Formula & Space group & Functional & Density of states within about 0.4 eV of the Fermi energy [states/eV per atom] \\
\hline
Zr$_3$PdNi$_3$P$_4$ & Pm & DFT-HSE06 & 0.180 \\